First-principles data

compound  space group  method  remark  formation energy [eV/atom]
YScSi  P4/nmm  r²SCAN  -  -0.74
TiIr<sub>2</sub>Cu  I4/mmm  PET-OMat-S (machine-learned potential)  -  -0.46
SrAg2GeS4  I222  r2SCAN+rVV10  doubtful: it includes the strain energy of another functional's geometry  -0.93
CdSnS<sub>2</sub>  P4/mmm  SCAN  -  -0.51
Rh<sub>2</sub>Ni<sub>4</sub>In<sub>2</sub>BC  I4/mmm  r²SCAN  -  -0.19
CaZr<sub>2</sub>SO<sub>8</sub>  Cmmm  MS-B86bl  -  -2.23
SrAs<sub>3</sub> (strontium triarsenide)  C2/m  r2SCAN+SOC  doubtful: it includes the strain energy of another functional's geometry  -0.71
Ag2SiTeO6  R3  MACE-MPA-0 (machine-learned potential)  -  -1.33
ZrTa<sub>3</sub>Si<sub>2</sub>Ge<sub>2</sub>Te<sub>4</sub>  Fmm2  rVV10  -  -0.31
HfIrSn  F-43m  r²SCAN  -  -0.79
In<sub>3</sub>GaAs<sub>4</sub>  P-4m2  GGA-PBEsol  -  -0.20
Ag2B2S3Se  C2  HSE  -  -0.28
Ga<sub>4</sub>AsSb<sub>3</sub>  Amm2  PET-MAD-S 1.6 (machine-learned potential)  -  -0.27
Al<sub>3</sub>BP<sub>3</sub>Sb  P3m1  GGA-PBEsol  -  -0.09
Cr<sub>2</sub>Zn  I4/mmm  RPA@r2SCAN  not the ground state; doubtful: it includes the strain energy of another functional's geometry  0.14
Mg2Zn3SSe4  Cm  rSCAN  doubtful: it includes the strain energy of another functional's geometry  -1.11
TiGeO<sub>4</sub>  P2<sub>1</sub>2<sub>1</sub>2  r²SCAN  -  -2.53
YTa2Ge2  I4/mmm  r²SCAN  -  -0.60
Hf3Si4C7  R3m  HSE  -  -0.10
SrRuPb<sub>2</sub>O<sub>6</sub>  R-3  revTPSS  doubtful: it includes the strain energy of another functional's geometry  -1.37
MgCdSi2As4  I-4  PET-MAD-S 1.6+D3(BJ) (machine-learned potential)  -  -0.30
HfNbCu  P4/nmm  RPA@r2SCAN  doubtful: it includes the strain energy of another functional's geometry  -0.08
Ag<sub>2</sub>HgSnSTe<sub>3</sub>  Cm  PET-OMAD-S (machine-learned potential)  -  -0.12
Ta<sub>2</sub>HfB<sub>6</sub>  P6/mmm  rev-vdW-DF2  doubtful: it includes the strain energy of another functional's geometry  -0.82
SrSnSe<sub>2</sub>  R-3m  GGA-PBEsol  -  -1.21
Ba<sub>2</sub>LaTaO<sub>6</sub>  Fm-3m  HSE  -  -3.17
Ca<sub>4</sub>Sn<sub>2</sub>Te<sub>7</sub>Se  Pm  GGA-PBEsol  -  -0.96
CaCdZn2Se4  Pmm2  r²SCAN  -  -1.07
TaW<sub>4</sub>Ti  Cmm2  r²SCAN  -  0.00
Ti<sub>2</sub>Se  P6<sub>3</sub>/mmc  r2SCAN+SOC  doubtful: it includes the strain energy of another functional's geometry  -0.81
NaLaSe<sub>2</sub>  R-3m  r²SCAN  -  -2.03
Ta<sub>4</sub>NiAl  I422  GGA-PBEsol  -  -0.17